La2CCl2 (space group P-3m1) by r²SCAN+rVV10 -> magnetic moment per atom 0.00 μB/atom
cubic Fe$_7$Ni$_{16}$B$_6$ (space group #216) by r2SCAN meta-GGA -> enthalpy of formation -0.16 eV atom⁻¹
YCuSe2 (space group Pnma) by DD-r²SCANH with spin-orbit coupling -> calculated band gap E$_g$ 2.26 eV
rhombohedral Mg$_2$Ga$_3$IrO$_8$ (space group #166) by r2SCAN meta-GGA -> magnetic moment per atom 0.00 μB/atom